γ-GaSe [R3m], +1.5% biaxial strain in the (0001) plane, other dimensions held / rVV10 / total energy per atom referenced to zero strain: 3.783 meV/atom / average in-plane stress (tensile positive): 1.522 GPa
zinc-blende gallium nitride [F-43m], +1% biaxial strain in the (001) plane / GFN1-xTB (tight binding) / total energy per atom referenced to zero strain: 1.196 meV/atom / average in-plane stress (tensile positive): 1.467 GPa
orthorhombic BaCaAsI [Pmm2] / PBEsol / lowest q = 0 optical phonon frequency ν_opt (minus sign if imaginary): 17.36 cm^-1
stannous sulfate, 2D form / HSE06@PBE / calculated min. direct gap: 5.574 eV
La2ZnGe3Si3 [Amm2] / revPBE / density of states within about 0.2 eV of the Fermi energy: 0.317 states/eV per atom
tetragonal ordered Ge0.75Si0.25 [P-4m2], -3% biaxial strain in the (100) plane, other dimensions held / Tersoff (force field) / lowest q = 0 optical phonon frequency ν_opt (minus sign if imaginary): 166.3 cm^-1
orthorhombic ordered Ti0.5Hf0.5Si2 [F222] / PW91 / density of states within about 0.2 eV of the Fermi energy: 0.348 states/eV per atom
YLu2Fe3O9 [Cmc21] / r2SCAN / largest on-site spin moment: 4.050 μ_B